DFT results

Compound & Symmetry & System & Method & Electron affinity (EA) [eV] \\
\hline
norsethite MgBaC$_{2}$O$_{6}$(11-20) & R-3m, rhombohedral & 10.2 Å thick film & HSE06@PBE & 2.0 \\
lithium aluminium oxide(0 0 1) & P4$_{1}$2$_{1}$2, tetragonal & 9.4 Å thick film & WC & 2.6 \\